First-principles data

Q: What does RPBE give for Cs2HgO2 (I4/mmm) (+2% biaxial strain parallel to (001))?
A: The theoretical band gap is 2.24 eV.